{"compound": "BaSiO3", "space_group": "P21/c", "method": "r²SCAN", "calculated density [g/cm3]": 4.59, "E_hull (compound itself excluded from the hull) [meV per atom]": 25, "cohesive energy E_c [eV atom⁻¹]": 6.26, "observed": "BaSiO3 (orthorhombic, P212121): density 4.399 g/cm³ (298 K)"}